formula, space group, functional, computed Eg [eV]
Rb3CrH6, Fm-3m, DFT-HSE06, 4.58